Calculated properties

CoGa3(100) surface (P42/mnm, no. 136), 9.4 Å thick film / PBE / ⟨dNN⟩ 2.383 Å / film thickness measured between the outermost atomic centers 8.179 Å / shortest interatomic distance 2.318 Å
Li2CaSi(110) surface (P4/mmm, no. 123), 7.5 Å thick film / PBE / ⟨dNN⟩ 2.755 Å / film thickness measured between the outermost atomic centers 5.957 Å / shortest interatomic distance 2.511 Å
corundum-type rhodium(III) oxide(0001) surface, 6.9 Å thick film / PBEsol / ⟨dNN⟩ 1.968 Å / film thickness measured between the outermost atomic centers 5.662 Å / shortest interatomic distance 1.914 Å
Sc3InAlN5(010) surface (Imm2, no. 44), 9.0 Å thick film / PBE / ⟨dNN⟩ 2.173 Å / film thickness measured between the outermost atomic centers 6.937 Å / shortest interatomic distance 2.080 Å